Task: estimate the DFT (r2SCAN) result for CuCdGaS$_{3}$ (I$\bar{4}$2d, #122).
Answer: volume 20.7 Å³/atom